Calculated properties

Calculations on a substitutional Cl impurity at the S site (site 1 of 8) in HfZr<sub>2</sub>SnS<sub>8</sub> (P3m1) (1 in every 24 substituted) with MACE-MPA-0+D3(BJ) (machine-learned potential) yield a ΔE<sub>sub</sub> of -0.3 eV.
Calculations on a substitutional P impurity at the Se site in Cd<sub>5</sub>Se<sub>2</sub>Te<sub>3</sub> (Cm) (1 in every 6 substituted) with r2SCAN+SOC (remark: doubtful: it includes the strain energy of another functional's geometry) yield a ΔE<sub>sub</sub> of 2.0 eV.